Calculated properties

Task: estimate the r²SCAN+rVV10 result for the cubic SrMg (110)/trigonal IrGe4 (10-11) interface.
Answer: work of interfacial separation 2.06 J/m^2, minimum interfacial distance 2.62 angstrom and interfacial contact potential -1.57 eV

Q: What does r²SCAN+rVV10 give for Cmcm LaRh(010) on P42/mnm TaO2(110)?
A: The work of interfacial separation is 1.83 J/m^2, the minimum interfacial distance is 2.40 angstrom and the interfacial contact potential is -0.85 eV.

Task: estimate the r²SCAN+rVV10 result for the cubic Sc2O3 (100)/orthorhombic Si2CN4 (100) interface.
Answer: work of interfacial separation 1.59 J/m^2, minimum interfacial distance 1.60 angstrom and interfacial dipole -0.73 eV

Q: What does r²SCAN+rVV10 give for the tetragonal Rb2HgO2 (001)/cubic RuS2 (100) interface?
A: The work of interfacial separation is 0.30 J/m^2, the minimum interfacial distance is 3.40 angstrom and the interfacial dipole is -1.59 eV.